First-principles data

* BaYSe2F (P4/mmm): LDA (remark: without LO-TO splitting) highest zone-center phonon frequency 471 cm-1
* AsS3F (Pc, #7), on the lattice of PS3F: GLLB-SC calculated smallest direct gap 2.830 eV